DFT results

- Ag2 Cd1 Sn1 Te4 (I-4), temperature: 600, bands: hse06, carriers: electrons, doping: 19: AMSET without the carriers' screening of phonons (r2SCAN's bands fitted to HSE06's, with spin-orbit coupling) 1/τ_POP (electrons, pure crystal, 600 K) 23.4 per ps, Seebeck coefficient calculated with AMSET at 600 K and an electron concentration of 10¹⁹ cm⁻³ -143 uV/K
- Ga4 Sb2 Se1 Sn1 (I-42m): AMSET without the carriers' screening of phonons (r2SCAN's bands fitted to HSE06's, with spin-orbit coupling) 1/τ_POP (electrons, pure crystal, 600 K) 13.2 per ps